DFT results

Task: estimate the r2SCAN result for Nb5VRu2 (I4/mmm).
Answer: interband ε2 (0.5 eV) 90, interband ε2 (0.75 eV) 65, interband ε2 (1 eV) 47, interband ε2 (1.25 eV) 42, interband ε2 (1.5 eV) 48 and interband ε2 (2 eV) 40

Task: estimate the r2SCAN result for LaAuInGa (No. 216).
Answer: interband ε2 (3 eV) 12 and interband ε2 (5 eV) 6.7

Q: What does r2SCAN give for NiGeAs (No. 31)?
A: The interband ε2 (3 eV) is 28 and the interband ε2 (5 eV) is 10.

Q: What does r2SCAN give for La2YIn (No. 139)?
A: The interband ε2 (0.5 eV) is 67, the interband ε2 (0.75 eV) is 38, the interband ε2 (1 eV) is 39, the interband ε2 (1.25 eV) is 32, the interband ε2 (1.5 eV) is 30 and the interband ε2 (2 eV) is 23.